First-principles data

Within DFT-r2SCAN, ordered K1.5Rb0.5GeI4 (Amm2, no. 38) (remark: doubtful: the cell and its end members may not have kept one structure) is found to have a mixing energy relative to Rb2GeI4 and K2GeI4 in the I4/mmm structure of 0.595 meV per atom.